Computed values

1. BiVO4 in C2, Sb substituting for Bi, 1 in 4: HSE06 calculated largest eigenvalue gap in the neighborhood of the Fermi level 3.828 eV, calculated HOMO-LUMO energy gap ΔEHL 3.828 eV
2. V3Rh7, film with its surfaces parallel to the (100) planes, ~13 Å slab cut parallel to {110} of the cubic parent structure, with Pt occupying the outermost Rh sites: HSE06 E_vac − EF 4.4 eV
3. PbTiO3 in P21/m: HSE12 calculated energy band gap 3.6 eV
4. Sr2TeH2 in No. 139, (100) surface plane, film thickness 12.3 Å: PBEsol+D3 (remark: doubtful: it includes the strain energy of another functional's geometry) specific surface energy 1.0 J m-2
5. MgBrAt in No. 12: PET-MAD-S 1.6+D3(BJ) (machine-learned potential) formation energy from the elements -1.5 eV per atom
6. ScPdIn2 in No. 12, (110) surface plane, film thickness 4.5 Å: r2SCAN+D3(BJ) (remark: doubtful: it includes the strain energy of another functional's geometry) specific surface energy 1.3 J m-2
7. Cr2GaC MAX phase, As_Ga defect, substitution level 1/8: PET-OMat-S (machine-learned potential) substitution energy E_sub 0.3 eV
8. NaHgBiF6 in No. 143, V_F^0 defect (next to 2 Bi, 8 F, 1 Hg and 1 Na), supercell of 27 atoms: PBEsol average nearest-neighbor outward relaxation at the defect site -0.063 Å, maximum change in position of a host atom 0.541 Å